PBEsol against the same mixture predicts that Li6PbSi (space group No. 123) (compare: mixture) has an energy in PBEsol above the mixture of its competing phases of 34 meV per atom.
HSE06 gives Ca5As6P2 (space group No. 12) a calculated band gap of 1.61 eV.
r²SCAN, of the electrons alone, at long wavelengths predicts that ScTaS4 (space group No. 3) has a birefringence of 0.770 and a refractive index of 2.970.
HSE06 gives Ca2RuH6 (space group No. 225) a calculated band gap of 3.91 eV.
r²SCAN+rVV10 predicts that ordered PtGa1.5Al0.5 (space group No. 224) has a density of 10.10 g/cm³, an energy above competing phases of 15 meV/atom, a cohesive energy of 4.87 eV/atom and a states at Fermi level of 0.37 per eV per atom.
r²SCAN, from the optical spectrum predicts that BaGe2 (space group No. 227) has a plasma energy of the free electrons of 4.83 eV.
PBEsol gives Ba2CaWO6 (space group No. 87) (temperature: 300) a share of the heat-carrying phonons' scattering that is by four-phonon collisions at 300 K by the Boltzmann equation in PBEsol of 28 % and a free path beyond which half of the heat is carried at 300 K by the Boltzmann equation in PBEsol of 1.3 nm.
r²SCAN+rVV10 predicts that LuI2Br (space group No. 2) has a density-of-states mass of the electrons of 3.25 mₑ, an electron mass in the lightest direction of 0.78 mₑ, an electron mass in the heaviest direction of 10.16 mₑ, an electrons' distance to the next band at their edge of 0.37 eV, a density-of-states mass of the holes of 2.85 mₑ and a hole mass in the lightest direction of 1.20 mₑ.
PBEsol predicts that CsPd2P2 (space group No. 139) has a density of 5.82 g/cm³ and a states at Fermi level of 0.45 per eV per atom.
r²SCAN+D4 gives LiAgV2O6 (space group R3) a calculated band gap of 1.56 eV.
PBEsol, Reuss's bound at 300 K gives NiSi2P3 (space group No. 36) a Reuss bulk modulus at 300 K by PBEsol of 110.5 GPa.
HSE06 predicts that Na6SnO5 (space group No. 107) has a net magnetic moment of 0.00 μB per atom.
r2SCAN predicts that ThRuSi2 (space group Cmcm) has a volume of 18.7 Å³ per atom.
r²SCAN+rVV10 predicts that PbCl2-type EuCl2 has a calculated least direct gap of 1.23 eV.
r²SCAN, for the best-conducting or the mean polarisation gives Y2ScSi2 (space group No. 127) (remark: above a zero of ε1 at 0.55 eV that is too damped to count) an energy of the lowest plasmon for the best-conducting or the mean polarisation of 14.83 eV.
r²SCAN+rVV10 predicts that LaCoSiH (space group No. 129) has a net magnetic moment of 0.00 μB per atom.
r²SCAN+U gives ordered K1.5Na0.5NiO4 (space group No. 164) a net magnetic moment of 0.00 μB per atom.
r²SCAN+rVV10 gives BSeBr (space group No. 6) a formation energy of -0.28 eV per atom.
PBEsol gives Ru2BH (space group No. 194) a volume of 8.9 Å³ per atom.
HSE06+D3 predicts that LiCdAl3As4 (space group No. 186) has a formation energy of -0.49 eV per atom.
r²SCAN+rVV10 gives Si(OH)F3 (space group No. 7) a formation energy of -2.74 eV per atom.
r2SCAN gives CsNb3S6 (space group No. 189) a formation energy of -1.42 eV per atom.
r2SCAN gives Li4SrN2 (space group No. 47) a quadrupole resonance frequency of ⁷Li of 0.392 MHz and a quadrupole coupling of ⁷Li of 0.784 MHz.
r²SCAN+rVV10 predicts that ScPtZn (space group No. 62) has a volume of 17.0 Å³ per atom.